According to r2SCAN, GaP (No. 136) has an elastic constant (C11) of 117 GPa, an elastic constant (C12) of 63.8 GPa, an elastic constant (C13) of 46.3 GPa, an elastic constant (C33) of 175 GPa, an elastic constant (C44) of 44.7 GPa and an elastic constant (C66) of 36.2 GPa.

According to r2SCAN, ErMoO4Br (No. 2) has an elastic constant (C45) of 1.4 GPa, an elastic constant (C46) of 1.9 GPa and an elastic constant (C56) of 4.6 GPa.